At the DFT-HSE06 level, neutral V_Cu (next to 6 Au, 4 Cu and 2 Pt) in Au2Cu3Pt (space group C2/m) (supercell size: 36 atoms, reference: pure elements) (remark: doubtful: it includes the strain energy of another functional's geometry) shows a formation energy E_f of 0.9 eV.
According to DFT-PBEsol, neutral V_Al (next to 4 Sb) in Al5Sb3Te3 (space group Pmm2) (supercell size: 44 atoms, reference: pure elements) (remark: doubtful) has a formation energy E_f of 2.2 eV.
At the DFT-HSE06 level, neutral Pd_Ga in Ba2GaPdRh (space group P4/nmm) (supercell size: 30 atoms, reference: pure elements) (remark: doubtful: it includes the strain energy of another functional's geometry) shows a formation energy E_f of 1.5 eV.
According to DFT-r2SCAN, the NbNiO4 (1 0 0) surface (space group C2/m) (11.4 Å thick) has a calculated bandgap energy of 0.0 eV.
At the HISS level, F6GaNiTl (space group P312) shows a calculated bandgap energy of 6.6 eV.
At the DFT-HSE06 level, Cl_S (site 3 of 3) in CuLa3S7Si (space group P63) (on 1 of 28 sublattice sites) shows a substitutional energy of 1.2 eV.
According to r2SCAN+D3(BJ), a 2D sheet of 1T-S2Ta (3 monolayers) has a density of states within about 0.2 eV of the Fermi energy of 0.515 states/eV per atom.
According to DFT-r2SCAN, the BeHgTe5Zn3 (1 0 0) surface (space group Imm2) (6.4 Å thick) has a nearest-neighbor distance averaged over all atoms of 2.580 Å, a vertical distance between the film's topmost and bottommost nuclei of 4.982 Å and a separation of the closest pair of atoms of 2.395 Å.